Calculations on ZrVO4 [P2/c] with DFT (r2SCAN) yield a shear modulus μ of 99 GPa and a Young's modulus of elasticity of 260 GPa. With DFT (r2SCAN), we obtain for Ca3FeRhO6 [R-3c] (temperature: 300) (remark: without scattering by spins) a lattice contribution to the thermal conductivity at 300 K, maximized over direction (Boltzmann equation, r2SCAN functional) of 5.52 W/(m K), a direction-averaged phonon thermal conductivity of the isotopically pure crystal at 300 K from the Boltzmann transport equation with r2SCAN of 4.02 W/(m K), a κ_L along a at 300 K (BTE, r2SCAN) of 3.25 W/(m K), a b-axis lattice thermal conductivity at 300 K from the Boltzmann transport equation with r2SCAN of 3.25 W/(m K) and a lattice thermal conductivity κ_L in the c direction at 300 K from the phonon BTE with the r2SCAN functional of 5.52 W/(m K). Calculations on α-MnMoO4 [C2/m] with r²SCAN+U+rVV10, with HSE06's ε∞ yield a highest Γ-point phonon frequency including LO–TO splitting of 995 1/cm. Calculations on MgHfO3 [R3c] with fully quasi-harmonic phonons in HSE06 (with r²SCAN's k-mesh correction) yield an average linear thermal expansion coefficient at 300 K (HSE06, full QHA) of 7.7 10⁻⁶/K.